We ran DFT-PBEsol on the (100) surface plane of MoGe2 (molybdenum germanide) in Pnma, no. 62 (d_slab = 6.3 Å) and found that its E_vac − EF is 4.81 eV.